compound & functional & remark & reaction enthalpy at 298 K [eV] \\
\hline
the reaction RhCp(CO)2(g) + 11/12 O3(g) → Rh(s) + 3/4 CpH(g) + 5/4 CO2(g) + 2 CO(g) + 1/4 H2O(g) & ωB97M-V with measured sublimation enthalpies & this method missed its lab check & -7.40 \\
the reaction NiCp2(g) + 43/2 O3(g) → Ni(s) + 10 CO2(g) + 7/2 H2(g) + 43/2 O2(g) + 3/2 H2O(g) & ωB97M-V with measured sublimation enthalpies & this method missed its lab check & -87.65 \\